Computed values

* amorphous In-Ga-Zn oxide (In:Ga:Zn = 1:2:1), Ga atom (bonded to 4 O; to 5 O without the defect; 2.38 Å from the defect) at an O vacancy holding two H (charge +2; as one H on metal and a hydroxyl; the missing O was bonded to 1 In, 2 Ga and 1 Zn; nearest metals Zn at 1.8 Å, In at 2.0 Å, Ga at 2.4 Å, Ga at 2.8 Å and Ga at 3.2 Å): HSE06 on r2SCAN geometries (remark: such values missed their lab check; a learned potential made the glass; includes a lasting rearrangement of the glass) ⁷¹Ga quadrupolar coupling constant C_Q 23.5 MHz
* amorphous Ga-Zn oxide (Ga:Zn = 5:1), Ga atom (bonded to 4 O; 3.83 Å from the defect) at an O vacancy holding one H (charge +1; as H on metal; the missing O was bonded to 2 Ga and 1 Zn; nearest metals Ga at 1.9 Å, Ga at 2.0 Å, Ga at 3.2 Å, Ga at 3.3 Å and Zn at 3.5 Å): r²SCAN (remark: such values missed their lab check; a learned potential made the glass) ⁷¹Ga quadrupolar coupling constant C_Q 19.6 MHz, quadrupolar asymmetry parameter η_Q 0.34
* a-InGaZnO (In:Ga:Zn = 3:1:2), Ga atom (bonded to 5 O; to 4 O without the defect; 3.25 Å from the defect) at an O vacancy holding one H (charge -1; as H on metal; the missing O was bonded to 2 In and 2 Zn; nearest metals In at 1.3 Å, In at 1.7 Å, In at 2.8 Å, Zn at 3.8 Å and Ga at 3.8 Å): LAK on r2SCAN geometries (remark: such values missed their lab check; a learned potential made the glass; metals trap two of the electrons, and in HSE06 such forms are almost never as stable as charge +1) ⁷¹Ga quadrupolar coupling constant C_Q -15.7 MHz
* amorphous Ga-Zn mixed oxide with a molar Ga-to-Zn ratio of 1:5, Ga atom (bonded to 4 O; 2.89 Å from the defect) at interstitial H (charge -1; as a hydroxyl; nearest metals Zn at 2.4 Å, Zn at 2.4 Å, Zn at 2.4 Å, Ga at 2.9 Å and Zn at 2.9 Å): LAK on r2SCAN geometries (remark: such values missed their lab check; a learned potential made the glass; metals trap two of the electrons, and in HSE06 such forms are almost never as stable as charge +1) ⁷¹Ga quadrupolar coupling constant C_Q 14.5 MHz
* a-InGaZnO4 obtained at a quenching rate of 3 K ps⁻¹, Ga atom (bonded to 4 O; 2.00 Å from the defect) at an O vacancy (charge +2; the missing O was bonded to 2 Ga and 1 Zn; nearest metals Ga at 1.9 Å, Zn at 1.9 Å, Ga at 2.0 Å, Zn at 3.2 Å and Zn at 3.3 Å): HSE06 on r2SCAN geometries (remark: such values missed their lab check; a learned potential made the glass; the sign means little, as η is near 1) ⁷¹Ga quadrupolar coupling constant C_Q -31.1 MHz
* amorphous-phase Ga2O3, Ga atom (bonded to 5 O; 3.24 Å from the defect) at interstitial H (charge -1; as a hydroxyl; nearest metals Ga at 2.4 Å, Ga at 2.4 Å, Ga at 2.5 Å, Ga at 2.8 Å and Ga at 3.2 Å): LAK on r2SCAN geometries (remark: such values missed their lab check; a learned potential made the glass; metals trap two of the electrons, and in HSE06 such forms are almost never as stable as charge +1; includes a lasting rearrangement of the glass) ⁷¹Ga quadrupolar coupling constant C_Q 19.1 MHz
* amorphous In-Ga mixed oxide with a molar In-to-Ga ratio of 2:1, Ga atom (bonded to 5 O; to 4 O without the defect; 2.52 Å from the defect) at interstitial H (charge +1; as a hydroxyl; nearest metals Ga at 2.3 Å, Ga at 2.5 Å, In at 2.7 Å, In at 3.1 Å and In at 3.3 Å): r²SCAN (remark: such values missed their lab check; a learned potential made the glass; includes a lasting rearrangement of the glass; the sign means little, as η is near 1) ⁷¹Ga quadrupolar coupling constant C_Q 10.3 MHz, quadrupolar asymmetry parameter η_Q 0.94
* a-InGaZnO (In:Ga:Zn = 1:4:1), Ga atom (bonded to 4 O; 3.39 Å from the defect) at interstitial H (charge -1; as H on metal; nearest metals Zn at 1.6 Å, Ga at 1.8 Å, Ga at 2.7 Å, Ga at 3.4 Å and Ga at 3.4 Å): HSE06 on r2SCAN geometries (remark: such values missed their lab check; a learned potential made the glass; usually not the lowest form at this charge) ⁷¹Ga quadrupolar coupling constant C_Q 11.7 MHz
* amorphous Ga-Zn mixed oxide with a molar Ga-to-Zn ratio of 1:2, Ga atom (bonded to 4 O and 1 H; to 5 O without the defect; 1.85 Å from the defect) at an O vacancy holding two H (charge +2; as one H on metal and a hydroxyl; the missing O was bonded to 1 Ga and 3 Zn; nearest metals Ga at 1.9 Å, Zn at 1.9 Å, Zn at 2.1 Å, Zn at 2.8 Å and Zn at 3.3 Å): HSE06 on r2SCAN geometries (remark: such values missed their lab check; a learned potential made the glass) ⁷¹Ga quadrupolar coupling constant C_Q 14.7 MHz
* amorphous In-Ga mixed oxide with a molar In-to-Ga ratio of 1:5, Ga atom (bonded to 5 O; to 4 O without the defect; 3.09 Å from the defect) at an O vacancy holding one H (charge -1; as H on metal; the missing O was bonded to 3 Ga; nearest metals Ga at 2.1 Å, Ga at 2.2 Å, Ga at 2.3 Å, Ga at 3.1 Å and Ga at 3.7 Å): LAK on r2SCAN geometries (remark: such values missed their lab check; a learned potential made the glass; metals trap two of the electrons, and in HSE06 such forms are almost never as stable as charge +1; includes a lasting rearrangement of the glass) ⁷¹Ga quadrupolar coupling constant C_Q 9.5 MHz
* amorphous In-Ga-Zn oxide (In:Ga:Zn = 4:2:3), Ga atom (bonded to 4 O; 3.25 Å from the defect) at an O vacancy (charge 0; the missing O was bonded to 1 In, 1 Ga and 2 Zn; nearest metals Ga at 1.7 Å, Zn at 1.9 Å, Zn at 2.0 Å, In at 2.9 Å and Ga at 3.2 Å): HSE06 on r2SCAN geometries (remark: such values missed their lab check; a learned potential made the glass) ⁷¹Ga quadrupolar coupling constant C_Q 21.8 MHz
* amorphous In-Ga mixed oxide with a molar In-to-Ga ratio of 1:1, Ga atom (bonded to 4 O at 1.84 to 1.90 Å), defect-free, melt-quenched sample 4: LAK on r2SCAN geometries (remark: such values missed their lab check; a learned potential made the glass; the sign means little, as η is near 1) ⁷¹Ga quadrupolar coupling constant C_Q 6.9 MHz
* amorphous Ga-Zn mixed oxide with a molar Ga-to-Zn ratio of 2:1, Ga atom (bonded to 5 O; 3.91 Å from the defect) at interstitial H (charge +1; as a hydroxyl; nearest metals Zn at 2.2 Å, Zn at 2.4 Å, Zn at 2.5 Å, Ga at 2.7 Å and Zn at 2.9 Å): LAK on r2SCAN geometries (remark: such values missed their lab check; a learned potential made the glass) ⁷¹Ga quadrupolar coupling constant C_Q 10.1 MHz
* a-InGaZnO (In:Ga:Zn = 2:1:1), Ga atom (bonded to 4 O at 1.81 to 1.88 Å), defect-free, melt-quenched sample 2: r²SCAN (remark: such values missed their lab check; a learned potential made the glass; the sign means little, as η is near 1) ⁷¹Ga quadrupolar coupling constant C_Q 14.7 MHz, quadrupolar asymmetry parameter η_Q 1
* amorphous In-Ga-Zn oxide (In:Ga:Zn = 1:1:4), Ga atom (bonded to 4 O; 3.23 Å from the defect) at an O vacancy holding one H (charge -1; as H on metal; the missing O was bonded to 1 In, 1 Ga and 2 Zn; nearest metals Zn at 1.6 Å, In at 1.6 Å, Zn at 2.1 Å, Zn at 2.4 Å and Ga at 2.9 Å): r²SCAN (remark: such values missed their lab check; a learned potential made the glass; it may ionize in a larger cell; metals trap two of the electrons, and in HSE06 such forms are almost never as stable as charge +1) ⁷¹Ga quadrupolar coupling constant C_Q -7.7 MHz, quadrupolar asymmetry parameter η_Q 0.53
* a-InGaZnO (In:Ga:Zn = 2:2:1), Ga atom (bonded to 5 O at 1.88 to 2.05 Å), defect-free, melt-quenched sample 1: LAK on r2SCAN geometries (remark: such values missed their lab check; a learned potential made the glass; the sign means little, as η is near 1) ⁷¹Ga quadrupolar coupling constant C_Q -25.3 MHz